- monoclinic zirconium dioxide, Pt_Zr, charge +1, spin 1/2, about C1 symmetry, nucleus: Pt with 6 O at 1.93 to 2.10 Å, part of the defect, 1.93 Å from the atom with the most spin: PBEsol on HSE06 geometries (remark: transition-metal guests' couplings missed their lab check; the orbital term is left out, and may be large) ¹⁹⁵Pt dipolar hyperfine constant A_dip (A∥ = A_iso + 2A_dip) -160 MHz
- alpha-Al2O3 (R-3c), Pt on Al's site, charge -1, spin 1, about C3 symmetry, nucleus: Pt with 6 O at 2.09 to 2.22 Å, part of the defect and with the most spin: r2SCAN on HSE06 geometries (remark: transition-metal guests' couplings missed their lab check; the orbital term is left out, and may be large; in a test radical the isotropic part was over 25% off the all-electron value) ¹⁹⁵Pt dipolar hyperfine constant A_dip (A∥ = A_iso + 2A_dip) -22.1 MHz